PET-MAD corrected by r²SCAN run on cubic perovskite rubidium magnesium fluoride finished: heat of fusion per mass = 466 kJ/kg, size of the change of volume on melting = 38.9 %